DFT results

formula & symmetry & case & method & remark & result \\
\hline
CdSiP2 chalcopyrite & - & conduction electrons & PBEsol on HSE06 bands with spin–orbit coupling & - & highest phonon energy 62 meV \\
Cr2ZnF12 & #2 & - & r2SCAN+U+rVV10 and HSE06 & - & highest polar longitudinal frequency 807 cm-1 \\
Rb2K2HgSb2 & R-3m & at 300 K & r2SCAN+rVV10 & - & median free path (heat carriers) 24 nm; median speed (heat carriers) 1.3 km/s; median lifetime (heat carriers) 16 ps \\
AuN2Te & #2 & holes & r2SCAN with spin–orbit coupling & The undoped crystal's own electrons and holes change the coefficient by 10 μV/K or more up to 10¹⁸ per cm³ at 600 K and up to 10¹⁹ at 900 K, and the second set's often at heavier doping and lower temperature too. Those values hang on the gap, and on giving electrons and holes the same relaxation time. r2SCAN usually makes a gap too narrow. HSE06 gives these bands a gap of 1.13 eV & Seebeck coefficient at 300 K (doping 1e+18 per cm³) 534 μV/K; Seebeck coefficient at 300 K (doping 1e+19 per cm³) 336 μV/K; Seebeck coefficient at 300 K (doping 1e+20 per cm³) 142 μV/K; Seebeck coefficient at 300 K (doping 1e+21 per cm³) 26 μV/K \\
ZnRbBP2O8 & #2 & at 600 K & r2SCAN & - & median speed (heat carriers along the worst direction) 1.5 km/s; median lifetime (heat carriers along the worst direction) 2.6 ps \\
CoSrP2O7 & #14 & - & r2SCAN+U & - & mean phonon frequency (Sr) 131 cm-1; mean phonon frequency (Co) 198 cm-1; mean phonon frequency (P) 642 cm-1; mean phonon frequency (O) 517 cm-1 \\
V2MnBaLi2O8 & #147 & - & r2SCAN+U and HSE06 & - & strongest infrared line 784 cm-1; strongest infrared line's intensity 4531 km/mol; total infrared intensity 9474 km/mol; highest polar longitudinal frequency 936 cm-1 \\
CaSr3O4 & #65 & holes & HSE06 with spin–orbit coupling & - & Seebeck coefficient at 600 K (doping 1e+18 per cm³) 814 μV/K; Seebeck coefficient at 600 K (doping 1e+19 per cm³) 616 μV/K; Seebeck coefficient at 600 K (doping 1e+20 per cm³) 420 μV/K; Seebeck coefficient at 600 K (doping 1e+21 per cm³) 237 μV/K \\
RuAg3Ca2O6 & #12 & - & r2SCAN & - & mean phonon frequency (Ag) 106 cm-1; mean phonon frequency (Ca) 231 cm-1; mean phonon frequency (Ru) 251 cm-1; mean phonon frequency (O) 427 cm-1 \\
ZnFrI3 & #36 & at 300 K & r2SCAN+rVV10 & - & median speed (heat carriers along the best direction) 0.79 km/s; median lifetime (heat carriers along the best direction) 3.9 ps \\
NdTeCl & #129 & - & r2SCAN+rVV10 & - & nearest neighbours (Nd–Cl) 2.97 Å; nearest neighbours (Nd–Te) 3.25 Å \\
SnCaS2 & #11 & - & r2SCAN+rVV10 & - & mean on site force constant (Ca) 86 N/m; mean on site force constant (Sn) 71 N/m; mean on site force constant (S) 82 N/m \\
Ca2GeBr6 & #162 & at 300 K & r2SCAN+rVV10 & - & lattice thermal conductivity 1.4 W/(m K); isotopically pure lattice thermal conductivity 1.4 W/(m K); lattice thermal conductivity in 100 nm grains 1.1 W/(m K); lattice thermal diffusivity 1.1 mm²/s; isochoric heat capacity 1.29 MJ/(m³ K); heat capacity weighted anharmonic linewidth percent of frequency 3.9 \\
antiperovskite Rb3AuO & Pm-3m & - & r2SCAN with spin–orbit coupling & The undoped crystal's own electrons and holes change the coefficient by 10 μV/K or more up to 10¹⁹ per cm³ at 300 K, up to 10²⁰ at 600 K and up to 10²¹ at 900 K, and the second set's often at heavier doping and lower temperature too. Those values, of which some even have their sign reversed, hang on the gap, and on giving electrons and holes the same relaxation time. r2SCAN usually makes a gap too narrow. HSE06 gives these bands a gap of 0.94 eV & undoped carriers of each sign (300 K) 1.7e+18 per cm³; undoped carriers of each sign (600 K) 3.3e+19 per cm³; undoped carriers of each sign (900 K) 1.1e+20 per cm³ \\
Bi2Sb2S3 & R-3m & - & HSE06 with spin–orbit coupling & - & undoped Seebeck coefficient with scattering by density of states (300 K) -116 μV/K; undoped Seebeck coefficient with scattering by density of states (600 K) -61 μV/K; undoped Seebeck coefficient with scattering by density of states (900 K) -39 μV/K \\
HgCuBa2O4 & #123 & - & r2SCAN & - & highest phonon frequency 662 cm-1; highest longitudinal phonon frequency at gamma 662 cm-1; mean phonon frequency 235 cm-1; Debye temperature of the mean phonon frequency 451 K; widest phonon gap 0 cm-1; zero point energy 43.7 meV/atom \\
Sr2NO6H3 & #189 & conduction electrons & HSE06 with spin–orbit coupling & - & Seebeck coefficient at 300 K (doping 1e+18 per cm³) -610 μV/K; Seebeck coefficient at 300 K (doping 1e+19 per cm³) -413 μV/K; Seebeck coefficient at 300 K (doping 1e+20 per cm³) -222 μV/K; Seebeck coefficient at 300 K (doping 1e+21 per cm³) -75 μV/K \\
tetragonal AlNaH4 & - & conduction electrons & r2SCAN with spin–orbit coupling & - & Seebeck coefficient at 300 K (doping 1e+18 per cm³) -487 μV/K; Seebeck coefficient at 300 K (doping 1e+19 per cm³) -293 μV/K; Seebeck coefficient at 300 K (doping 1e+20 per cm³) -133 μV/K; Seebeck coefficient at 300 K (doping 1e+21 per cm³) -76 μV/K \\
SrMn2P2O8 & #148 & at 300 K & r2SCAN+U & - & median free path (heat carriers) 3.2 nm; median speed (heat carriers) 2.3 km/s; median lifetime (heat carriers) 1.3 ps \\
InGa2AlO6 & C2/c & - & r2SCAN & - & nearest neighbours (Ga–O) 1.82 Å; nearest neighbours (Al–O) 1.86 Å; nearest neighbours (In–O) 2.10 Å \\
AuCl & #141 & holes & HSE06 with spin–orbit coupling & - & Seebeck coefficient at 300 K (doping 1e+18 per cm³) 425 μV/K; Seebeck coefficient at 300 K (doping 1e+19 per cm³) 235 μV/K; Seebeck coefficient at 300 K (doping 1e+20 per cm³) 90 μV/K; Seebeck coefficient at 300 K (doping 1e+21 per cm³) 35 μV/K \\
Bi2Ca2O7 & #74 & - & r2SCAN & - & nearest neighbours (Bi–O) 2.07 Å; nearest neighbours (Ca–O) 2.27 Å \\
Bi2Rh2NbY & #31 & - & r2SCAN & - & largest Pockels coefficient 1.25 pm/V; largest n3r 106 pm/V; largest n3r over the permittivity along the field 4.10 pm/V \\
Zn2RhY3 & #65 & - & r2SCAN & - & electron phonon coupling lambda 0.39; three lowest branches share of lambda 18 %; superconducting temperature 0.18 K; superconducting temperature anisotropic 0.21 K; superconducting temperature by McMillan's formula 0.21 K; superconducting temperature by Allen and Dynes formula 0.21 K \\
pyrochlore Pt2Nd2O7 & - & holes & r2SCAN with spin–orbit coupling & The undoped crystal's own electrons and holes change the coefficient by 10 μV/K or more up to 10¹⁸ per cm³ at 900 K, and the second set's often at heavier doping and lower temperature too. Those values hang on the gap, and on giving electrons and holes the same relaxation time. r2SCAN usually makes a gap too narrow. In the DFT code and without spin-orbit coupling, HSE06 gives these bands a gap of 2.67 eV; The holes are so heavy that they may hop rather than move in bands, which the calculation assumes & Seebeck coefficient at 600 K (doping 1e+18 per cm³) 837 μV/K; Seebeck coefficient at 600 K (doping 1e+19 per cm³) 639 μV/K; Seebeck coefficient at 600 K (doping 1e+20 per cm³) 440 μV/K; Seebeck coefficient at 600 K (doping 1e+21 per cm³) 242 μV/K \\
Y2B5 & #14 & Y 3d core electrons, reference: yttrium, in space group 194 & r2SCAN & - & binding energy from the Fermi level 155.61 eV; binding energy shift -0.19 eV; initial state part of the shift -0.65 eV; screening part of the shift 0.45 eV \\
FeMg2Na2H8 & #55 & holes & r2SCAN with spin–orbit coupling & The holes are so heavy that they may hop rather than move in bands, which the calculation assumes & Seebeck coefficient at 900 K (doping 1e+18 per cm³) 907 μV/K; Seebeck coefficient at 900 K (doping 1e+19 per cm³) 708 μV/K; Seebeck coefficient at 900 K (doping 1e+20 per cm³) 510 μV/K; Seebeck coefficient at 900 K (doping 1e+21 per cm³) 314 μV/K \\
WO2F2 & #26 & conduction electrons & HSE06 with spin–orbit coupling & - & Seebeck coefficient at 300 K (doping 1e+18 per cm³) -549 μV/K; Seebeck coefficient at 300 K (doping 1e+19 per cm³) -350 μV/K; Seebeck coefficient at 300 K (doping 1e+20 per cm³) -155 μV/K; Seebeck coefficient at 300 K (doping 1e+21 per cm³) -23 μV/K \\
TaNa5O5 & #15 & - & HSE06 & - & electronic permittivity 2.64; refractive index 1.63; birefringence 0.070; reflectance below the gap 0.057; electronic polarisability 12.9 Å³ per formula unit \\
TmNaRb2Cl6 & #225 & - & HSE06 & - & electronic permittivity 2.56; refractive index 1.60; birefringence 0.000; reflectance below the gap 0.053; electronic polarisability 23.3 Å³ per formula unit \\
TiZr3Pb4O12 & #107 & - & r2SCAN & - & percent change of axes for 1 percent of volume (a) 0.18; percent change of axes for 1 percent of volume (c) 0.65 \\
AgNaO & #139 & - & r2SCAN & - & static permittivity 6.2 \\